DFT results

Task: estimate the RPBE result for HfTi₃O₈ (Pm) ((001) biaxial strain, ε = -1%).
Answer: calculated band gap 3.15 eV

Task: estimate the rigid-ion Morse (force field) result for B4 magnesia (sheared by +4.5% between the [112̄0] and [11̄00] axes).
Answer: energy relative to the unstrained cell 2.101 meV/atom and shear stress 1.243 GPa

Task: estimate the DFT-PBEsol result for ZrS2 (P21/c) (+0.8% biaxial strain in the (010) plane).
Answer: volume 20.0 Å³/atom

Q: What does DFT (LDA) give for Sr₂ZrSnO₆ (P4/m)?
A: The hole mass (harmonic mean over directions) is 1.113 m_e.